DFT results

- amorphous Si3N4 with 4.3 NH2 and 4.3 NH per nm² versus amorphous SiO2 with 4.1 OH per nm², initial uptake of MoCl5 after the inhibitor trimethoxy(propyl)silane (100 Pa; a layer with a one-molecule gap in each cell wherever it stays), precursor at 10 Pa: transition-state theory on r²SCAN+rVV10 (no better than guessing on published processes) (remark: this method missed its lab check on sticking probabilities; first steps on ideal surfaces, not a film's selectivity; one patch of a glass that a learned potential made; the slab has a lower form; this approach missed its lab check on selectivity; uptake on Si3N4 may be too high; uptake on SiO2 may be too low) log10 of the ratio of the uptake rate on Si₃N₄ to that on SiO₂ at 250 °C 1.0, log10 of the ratio of the uptake rate on Si₃N₄ to that on SiO₂ at 400 °C 1.7, log10 of the ratio of the uptake rate on Si₃N₄ to that on SiO₂ at 550 °C 1.7